Computed values

| Formula | System | Functional | Remark | Dilute-gas permeability at 25 °C (log10 of the value in mol/(m s Pa), median of 5 cells) | Dilute-gas permeability at 200 °C (log10 of the value in mol/(m s Pa), median of 5 cells) | Dilute-gas permeability at 400 °C (log10 of the value in mol/(m s Pa), median of 5 cells) |
|---|---|---|---|---|---|---|
| amorphous TiO2 | one N2 molecule | transition-state theory on PBE0-D3(BJ) on r²SCAN+rVV10 geometries | not checked against measurements; a learned potential made the glass; uncertain by an order of magnitude or more; a real film may be far more permeable; in some cells the gas only turns or shifts at the saddle, or the barrier is only a lower bound for its path, or a lower path may be missing, or one of the path's saddles is unconfirmed, so the barrier may be too low | -84.4 | -59.0 | -46.1 |